Co5Pt4Ni (P3m1, trigonal) was studied in MS-B86bl, where its density of states within about 0.2 eV of the Fermi level equals 0.793 states/eV per atom, its spin polarisation near the Fermi level equals -56.88 % and its largest spin moment on one atom equals 2.091 μB.
InAlBSb3 (P1) (Cm order with 71% unlike pairs) was studied in r²SCAN, where its density of states within about 0.4 eV of the Fermi level equals 0.043 states/eV per atom.
Within LDA, Cu2BiInSe4 (I-42m, tetragonal) is found to have a mean electron mass of 0.50 m_e.
Within r²SCAN, CrMo2C2 (R-3m) is found to have a density of 8.016 g/cm³, a mean distance to the nearest neighbour of 2.092 Å, a lattice constant a of 3.042 Å, a lattice constant c of 20.77 Å and a mean distance from the Cr site to its 6 nearest neighbours of 2.119 Å.
Within PBEsol+D3, BaAgPS4 (I-4, tetragonal) (remark: doubtful: it relaxed to a cell whose proportions differ from the given one's by over 8%) is found to have a calculated smallest direct gap of 2.110 eV.
Fe6PtPd (C2/m) (C2/m order) was studied in PBEsol (remark: doubtful: the cells may differ in a second way, such as a distortion that only some of them made, so their differences needn't come from the stated change), where its energy relative to the P4/mmm order equals -0.530 meV/atom.
Within WC, V (Pm-3n) is found to have a calculated band gap of 0.0 eV. In the lab, V (phase not stated) shows a band gap of 0 eV (metallic, no gap).
BeGePSb (Cc) was studied in r²SCAN, where its energy of formation equals -0.1 eV/atom.
Within r2SCAN+D3(BJ), NbSn2Se6 (C2/m, monoclinic) (at 1.5 gigapascals) is found to have a volume of 24 Å³/atom.
YAgSn (P63mc, hexagonal) (+2.4% (0001) biaxial strain) was studied in r²SCAN, where its strain normal to the (0001) plane equals -1.467 %.
Ca2In (Cmc21) was studied in BEEF-vdW, where its energy relative to the P-62m structure equals 99.56 meV/atom.
Within PBEsol, MoNbCSi (R3m, rhombohedral) (at 3 gigapascals) is found to have a density of states within about 0.2 eV of the Fermi level of 0.849 states/eV per atom and a mean Fermi velocity of 3.661 10⁵ m/s.
CrRu (Pm-3m, cubic) was studied in PET-OMat-S (machine-learned potential), where its volume equals 13 Å³/atom.
Within HSEsol, WTa3Se8 (P-6m2, hexagonal) is found to have a calculated band gap of 0.0 eV.
Zn3Al4Ga (R-3m, rhombohedral) ([1-100]–[11-20] shear strain: +1.2%) was studied in HSE06, where its calculated band gap equals 0.0 eV.
Within r2SCANh, ZnLi2SiTe4 (I-42m, tetragonal) is found to have a calculated smallest direct gap of 1.814 eV.